1. silicon (100)-(2×1) with a single hydrogen on each dimer atom, etch step (*Si)2(*SiH)Si(OH) + H2O(g) + H2O(g) → (*Si)2Si(OH)2 + *SiH2 + H2O(g) (H2O breaking the Si-Si dimer bond, with a second H2O as the proton's relay), 1.18 nm² surface cell: ωB97M-V//r²SCAN+rVV10 with a CCSD(T) cluster correction (remark: r2SCAN+rVV10 missed its lab check on barriers) activation energy from the adsorbed state 1.46 eV, ΔETS (relative to the separated reactants) 0.66 eV, barrier for the reverse step, starting from the adsorbed products 2.00 eV